r2SCAN+rVV10 predicts that Rb2ZnO2 (010) (Ibam) has an E_vac − E_VBM of 2.33 eV. r2SCAN gives the (101) surface of BiBO3 (P212121) an E_vac − E_VBM of 6.09 eV.